First-principles data

(0001) surface of β-Si3N4 covered with NH2 (6.0 nm⁻²) and NH (6.0 nm⁻²), reaction Ga-N-H* + AlCl3 → Ga-N-AlCl2* + HCl (next cycle's ligand exchange; following N-H* + GaMe3 → N-GaMe2* + CH4 and then N-GaMe2* + NH3 → N-GaMe(NH2)* + CH4 and then N-GaMe(NH2)* + NH3 → N-Ga(NH2)2* + CH4; the grafted Ga is bonded to one N and one NH2 of the surface), simulation box cross-sectional area: 1.50 nm2 | r2SCAN+rVV10 | vacuum-referenced highest occupied level of the unreacted slab -4.48 eV | slab LUMO energy relative to vacuum before the reaction step -0.73 eV